Compound; Symmetry; System; Method; Remark; Result
ScSn2; Cmcm; -; GGA-PBEsol; -; ΔH_f -0.57 eV atom⁻¹
Ba2CaRuSe6; I4/m; -; SevenNet-l3i5 (machine-learned potential); -; B_0 42 GPa
VIrGe; F-43m; -; GGA-PBEsol; -; ΔH_f -0.45 eV atom⁻¹
PdB; I4/mmm; -; SevenNet-l3i5 (machine-learned potential); -; volume 13.2 A^3/atom
BaMgGaSn2; I-4m2; -; GGA-PBEsol; without LO-TO splitting; ω_max(Γ) 220 cm-1
Cs2RuBr6; Fm-3m; -; SevenNet-l3i5 (machine-learned potential); without LO-TO splitting; ω_max(Γ) 228 cm-1
LiGaSeS; I212121; -; HSE06; without LO-TO splitting; ω_max(Γ) 355 cm-1
Ti2NbCo6Ga3; Immm; -; r²SCAN; -; "D_calc 8.353 g cm⁻³; average distance from each atom to its closest neighbor 2.515 Å; lattice constant a 4.128 Å; cell length b 5.843 Å; unit-cell parameter c 12.39 Å; mean separation ⟨d⟩ between titanium and its 8 closest neighbors 2.524 Å"
WRh2Al; P4/mmm; -; GGA-PBEsol; -; ΔH_f -0.62 eV atom⁻¹
As2O2Te; I4/mmm; -; LDA; -; ΔH_f -0.69 eV atom⁻¹
ordered HgTe0.5Se0.5; P-4m2; -; PET-OMat-S (machine-learned potential); -; volume 33.9 A^3/atom
GaAl2P3; P3m1; +3% uniaxial strain along [0001], other dimensions held; HSE06@PBE; -; calculated band gap E_g 2.19 eV
ordered Mo0.5W0.5Co3; Cmmm; -; EAM (force field); -; volume 12.3 A^3/atom
Ta2TiMo9; Immm; -; r²SCAN; -; mean separation ⟨d⟩ between tantalum and its 14 closest neighbors 2.933 Å
MnAl2Te4; I-42m; +3.38% shear strain between [001] and [110]; PET-OMat-S (machine-learned potential); -; "highest Gamma-point phonon wavenumber of the calculated cell 354.6 cm-1; ΔE vs. the undeformed cell 1.993 meV atom⁻¹; shearing stress 0.587 GPa"
K3O4Br; I4/mmm; -; r²SCAN; -; ΔH_f -1.06 eV atom⁻¹